formula, symmetry, case, method, remark, result, experimental value
rhombohedral Sr4HfO6, R-3c, -, r²SCAN, -, calculated density 6.02 g/cc; ΔE vs. competing phases 66 meV/atom; E_coh 6.00 eV per atom, -
BaHf(BO3)2, R-3c, -, "an optimally tuned hybrid (PBE-based, with a spin-orbit correction)", -, theoretical optimally tuned hybrid-functional separation between the lowest direct gap and the fundamental gap 0.00 eV, -
antifluorite Mg2Ge, -, H_{i} center, SCAN, in a cell of 12 atoms, excess volume of the cell with one added H atom over the pristine cell 3.0 Å³, -
wolframite-type NiMoO4, P2/c, -, HSE, -, enthalpy of formation -1.8 eV per atom, NiMoO4 (C2/m): formation enthalpy = -251.3 kcal/mol (298 K)
monoclinic Cd15PbGe8Si8P32, P2, -, r2SCANh, -, calculated density 4.37 g/cc, -
trigonal Ni6Ga2O9, P-31m, -, HSE, -, maximum local magnetic moment 1.67 Bohr magnetons; magnetization 0.00 T; min(E_non-FM) − EFM -57 meV per magnetic atom, -
monoclinic Y7Cu16TcO32, C2, -, r2SCAN+U, the magnetic order is undecided, total magnetic moment per atom 0.0 Bohr magnetons per atom, -
Zn4O(AsO4)2, P21/c, -, HSE, -, theoretical band gap 3.8 eV, -